{"formula": "Ca3YPd4", "sg": "Im-3m", "case": "spin-orbit: if heavy", "xc": "r2SCAN", "electrical resistivity of a square nanowire 8 nm wide at 300 K (r2SCAN, with any SOC correction) [uOhm cm]": 22.7}
{"formula": "KAsP₂O₇", "sg": "No. 5", "xc": "HSE06", "calculated direct gap Eg^dir [eV]": 6.33, "calculated band gap in the presence of spin-orbit coupling [eV]": 6.23}
{"formula": "Pt3HfO8", "sg": "P2/m", "case": "temperature: 300", "xc": "r2SCAN", "κL along the highest-κ direction at 300 K (r2SCAN, BTE) [W m⁻¹ K⁻¹]": 87.81, "average LTC at 300 K excluding isotope scattering, from r2SCAN Boltzmann transport calculations [W m⁻¹ K⁻¹]": 45.90, "four-phonon (4ph) share of scattering among the phonons responsible for heat transport at 300 K from the Peierls–Boltzmann equation in r2SCAN [%]": 4.0, "Λ50 at 300 K (phonon BTE, r2SCAN) [nm]": 122.9, "r2SCAN-BTE κl ∥ a at 300 K [W m⁻¹ K⁻¹]": 15.84, "b-axis lattice thermal conductivity at 300 K from the Boltzmann transport equation with r2SCAN [W m⁻¹ K⁻¹]": 87.81}
{"formula": "β-NaFeO2-type MgSiN₂", "xc": "r²SCANh", "total magnetic moment per atom [μB/atom]": 0.00}
{"formula": "SnTa₂MoSe₃S₃", "sg": "No. 156", "xc": "r2SCAN", "density [g/cm³]": 7.11, "decomposition energy (negative if stable) [meV per atom]": 15, "E_coh per atom [eV/atom]": 5.04, "electronic DOS g(EF) [per eV per atom]": 0.33}
{"formula": "Na2InAlSn4", "sg": "C2", "xc": "HSE06", "calculated direct gap Eg^dir [eV]": 0.93}
{"formula": "ZnBeTe2", "sg": "I-42d", "xc": "HSE06", "calculated direct gap Eg^dir [eV]": 2.83}
{"formula": "MnPtO4", "sg": "P2/c", "xc": "r²SCAN+U", "ΔHf [eV/atom]": -1.25}
{"formula": "La₃Lu₅Pd₄", "sg": "No. 6", "case": "(10-1) surface", "xc": "r2SCAN", "surface energy γ [J/m^2]": 1.06}
{"formula": "Zn₂AuGaTe₄", "sg": "No. 121", "case": "temperature: 300", "xc": "Boltzmann equation in PET-MAD, on a structure that the potential relaxed and DFT didn't", "mean ratio of phonon linewidth to phonon frequency at 300 K from the Boltzmann equation with MLIP force constants [%]": 10.26}
{"formula": "RbPd₂S₃", "sg": "No. 166", "xc": "r²SCAN+rVV10", "total magnetic moment per atom [μB/atom]": 0.00}
{"formula": "YMgGa", "sg": "No. 194", "case": "gap: HSE06, wavelength: 365, period: 100, width: 30, height: 180", "xc": "Meep, on r²SCAN", "wire-grid extinction ratio (ER) at λ = 365 nm [dB]": 40.4, "pass-axis transmittance of the wire grid at 365 nm [%]": 60}